Simulation summary

HSE06 on r²SCAN+rVV10 geometries gives a freestanding (011)-oriented Hf₀.₅Zr₀.₅O₂ thin film 8 cation layers thick, cut from the ferroelectric orthorhombic Pca2_1 phase (polar axis c, Hf and Zr in alternate planes, at -1.5% biaxial strain, with 1 × (OH⁻ added on the positive face and H⁺ added on the negative face) per 36 Å² cell) (remark: not checked against measurements; sensitive to the arrangement of H) a vacuum level difference between the polar faces (positive minus negative) of 1.09 eV.
LDA on r²SCAN+rVV10 geometries gives a freestanding (111)-oriented HfO₂ thin film 5 cation layers thick, cut from the ferroelectric orthorhombic Pca2_1 phase (bulk P along [001], H₂O surface density of 5 per 45 Å² on each of the two faces) (remark: not checked against measurements; some molecules are loosely bound and turn easily; sensitive to the arrangement of H) a vacuum level difference between the polar faces (positive minus negative) of -3.00 eV.
PBEsol on r²SCAN+rVV10 geometries gives a free-standing (101) film of 8 cation layers cut from polar orthorhombic (Pca21) ZrO2 (polar axis c, at -1.5% biaxial strain, with 1 × (OH⁻ added on the positive face and H⁺ added on the negative face) per 36 Å² cell) (remark: not checked against measurements; sensitive to the arrangement of H) a vacuum level difference between the polar faces (positive minus negative) of -0.05 eV.